First-principles data

We ran LAK on r2SCAN geometries on an O atom (of a hydroxyl; neighbours Zn at 1.98 Å (which has 4 O), In at 2.32 Å (6 O), In at 2.37 Å (7 O); H at 0.990 Å; 0.99 Å from the defect) at interstitial H (charge -1; as a hydroxyl; nearest metals In at 2.6 Å, Zn at 2.6 Å, Ga at 2.7 Å, In at 2.7 Å and In at 2.7 Å) in non-crystalline InGaZnO₄ (remark: such values missed their lab check; a learned potential made the glass; metals trap two of the electrons, and in HSE06 such forms are almost never as stable as charge +1) and found that its C_Q (e²qQ/h) of ¹⁷O is -4.94 MHz and its asymmetry η_Q of the quadrupole coupling tensor is 0.62. When an O atom (bonded to 2 Ga and 1 Zn; 2.99 Å from the defect) at interstitial H (charge -1; as H on metal; nearest metals Zn at 1.7 Å, Zn at 1.7 Å, In at 2.5 Å, Ga at 3.0 Å and Zn at 3.2 Å) in amorphous In-Ga-Zn oxide (In:Ga:Zn = 2:1:1) is calculated with r²SCAN (remark: such values missed their lab check; a learned potential made the glass; usually not the lowest form at this charge), the C_Q (e²qQ/h) of ¹⁷O is 5.02 MHz and the asymmetry η_Q of the quadrupole coupling tensor is 0.63. We ran r2SCAN with semicore states on an O atom (bonded to 3 In and 1 Zn at 2.01 to 2.37 Å) in amorphous ternary oxide containing indium and zinc in a mole ratio of 2 to 1 (defect-free, quenched sample 1) (remark: such values missed their lab check; a learned potential made the glass) and found that its C_Q (e²qQ/h) of ¹⁷O is 1.66 MHz. We ran LAK on r2SCAN geometries on an O atom (bonded to 1 In, 1 Ga and 1 Zn at 1.81 to 2.01 Å) in a-InGaZnO (In:Ga:Zn = 4:2:3) (defect-free, quenched sample 1) (remark: such values missed their lab check; a learned potential made the glass) and found that its C_Q (e²qQ/h) of ¹⁷O is 5.33 MHz. When an O atom (bonded to 3 In and 1 Zn; 3.12 Å from the defect) at interstitial H (charge -1; as a hydroxyl; nearest metals Zn at 2.3 Å, Ga at 2.4 Å, Zn at 2.7 Å, In at 2.8 Å and Ga at 2.8 Å) in a-InGaZnO (In:Ga:Zn = 3:1:2) is calculated with HSE06 on r2SCAN geometries (remark: such values missed their lab check; a learned potential made the glass; it may ionize in a larger cell; metals trap two of the electrons, and in HSE06 such forms are almost never as stable as charge +1; includes a lasting rearrangement of the glass), the C_Q (e²qQ/h) of ¹⁷O is 2.16 MHz. When an O atom (bonded to 1 Ga and 3 Zn at 1.87 to 2.38 Å) in amorphous In-Ga-Zn oxide (In:Ga:Zn = 1:1:2) (defect-free, quenched sample 5) is calculated with HSE06 on r2SCAN geometries (remark: such values missed their lab check; a learned potential made the glass), the C_Q (e²qQ/h) of ¹⁷O is 3.74 MHz. We ran HSE06 on r2SCAN geometries on an O atom (bonded to 1 In and 3 Zn; 3.41 Å from the defect) at an O vacancy (charge +2; the missing O was bonded to 4 Zn; nearest metals Zn at 2.4 Å, Zn at 2.5 Å, Zn at 2.6 Å, Zn at 2.6 Å and Zn at 3.3 Å) in amorphous ternary oxide containing indium and zinc in a mole ratio of 1 to 3 (remark: such values missed their lab check; a learned potential made the glass; includes a lasting rearrangement of the glass) and found that its C_Q (e²qQ/h) of ¹⁷O is 2.92 MHz. When an O atom (bonded to 3 Ga at 1.85 to 1.99 Å) in non-crystalline Ga₂O₃ (defect-free, quenched sample 4) is calculated with r2SCAN with semicore states (remark: such values missed their lab check; a learned potential made the glass), the C_Q (e²qQ/h) of ¹⁷O is 5.54 MHz.